Computed values

formula	system	method	remark	transition level above valence band (+1/-1) [eV]
nitrogen substituting for oxygen in amorphous indium gallium zinc oxide (In:Ga:Zn = 3:1:1)	threefold O site in the pristine host, with Zn at 1.92 Å and In at 2.06 and 2.08 Å	hybrid DFT (HSE06)	a learned potential made the glass; not checked against measurements, and a related check on crystals missed; one site in one model	1.50